Calculations on the band of the bend of GeH bonded to Ge and two Si (2 modes per cell) at the reacting site after the step SiH4(g) → SiH3* + H* (at the two atoms of one dimer (bare Ge and bare Ge)) on H/Si(001)-(2×1) (fully covered apart from the reacting sites) (supercell cross-section 2.4 nm²) with GGA-PBEsol (remark: the product may have lower forms) yield a harmonic wavenumber (intensity-weighted mean) of 541 cm-1. Calculations on the band of the Si-O stretch of OH bonded to Si (mixed with the motion of the slab's own bonds; the higher in wavenumber of 2 such; one mode per cell) at the reacting site after the step O-H* + HfCp(NMe2)3 → O-Hf(C5H5)(NMe2)2* + HNMe2 on α-cristobalite SiO2(101) with 4.9 single silanols per nm² (1.6 nm² cell) with r2SCAN+rVV10 (remark: such values missed their lab check in r2SCAN+rVV10; the product may have lower forms) yield a harmonic wavenumber of 976 cm-1 and a harmonic wavenumber with D in place of H of 966 cm-1. With HSE06 at r2SCAN's lattice, we obtain for Y on Hf's site next to interstitial H in HfZrO4 in Pc (polar orthorhombic phase, Hf and Zr in alternate (001) planes, charge -2, C1 symmetry, local vibrational mode: the 2nd highest of 3) a harmonic wavenumber of 1206 cm-1. With rev-vdW-DF2, we obtain for the band of the bend of CH bonded to two C (the 3rd highest in wavenumber of 8 such; 2 modes per cell) at the reacting site after the step aniline → NHPh* + H* (aniline dissociates at a bond to H) on clean Cu(111) surface (supercell cross-section 0.9 nm²) (remark: such values missed their lab check in r2SCAN+rVV10; the product may have lower forms) a harmonic wavenumber (intensity-weighted mean) of 1146 cm-1. With r2SCAN+rVV10, we obtain for the band of the Ge-O stretch of OH bonded to Ge (2 modes per cell) at the reacting site before the step O-H* + Hf(NEtMe)4 → O-Hf(NEtMe)3* + HNEtMe on Ge(100)-(2×1) with 0.5 ML OH and 0.5 ML H (one of each on every dimer, OH all on one side of the row) (supercell cross-section 1.3 nm²) a harmonic wavenumber (intensity-weighted mean) of 651 cm-1 and a harmonic wavenumber with D in place of H of 638 cm-1. With r²SCAN, we obtain for a H$_\text{i}$-H$_\text{i}$ pair in B1 magnesium monoxide (charge 0, C3v symmetry, local vibrational mode: the 4th highest of 4, mainly a rattling of the whole H2 molecule) (remark: the structure may be metastable in r2SCAN; the structure changed as it relaxed) a harmonic wavenumber of 1109 cm-1, a harmonic wavenumber (D in place of H at both of the defect's H) of 889 cm-1 and a harmonic wavenumber (¹⁸O in place of ¹⁶O at a nearby O) of 1097 cm-1. With r2SCAN+rVV10, we obtain for a gain peak (mostly the C-H stretch of CH3 bonded to N) in the infrared difference spectrum (after less before, reacting groups only, field normal to the surface, 20 cm-1 line width) of the step N-H* + SiMe3(NMe2) → N-SiMe2(NMe2)* + CH4 on NH$_{2}$/NH-terminated β-Si$_{3}$N$_{4}$(0001) (6.0 NH$_{2}$ nm⁻², 6.0 NH nm⁻²) (supercell cross-section 1.5 nm²) (remark: such values missed their lab check in r2SCAN+rVV10; the product may have lower forms) a harmonic wavenumber of 2925 cm-1. Calculations on gaseous ZrOF⁻ (singlet, anion of: fluorooxozirconium) with ωB97X-D3(BJ) yield a harmonic wavenumber (mode 1 of 3 in ascending order) of 208 cm-1, a harmonic wavenumber (mode 2 of 3 in ascending order) of 572 cm-1 and a harmonic wavenumber (mode 3 of 3 in ascending order) of 935 cm-1.